Q: What does r2SCAN meta-GGA give for In2Ga3Sb3N8 (Pm)?
A: The theoretical density is 6.329 g/cc, the mean nearest-neighbour distance is 2.005 Å, the lattice parameter a is 6.928 Å, the lattice parameter b is 3.329 Å, the length of lattice vector c is 10.43 Å and the lattice angle β of the conventional cell is 91.52 °.